Simulation summary

According to r²SCAN+rVV10, Sr2GaGeP (space group P21/m) has an atomic volume of 28 Å3/atom.